Computed values

At the rev-vdW-DF2 level, CH3CH2CH_ads on platinum (111) shows a shortest interfacial C–Pt bond, adsorbate C to surface Pt of 2.06 Å, a longest carbon-hydrogen bond length in the adsorbate of 1.12 Å and a longest C-C bond length in the adsorbate of 1.53 Å.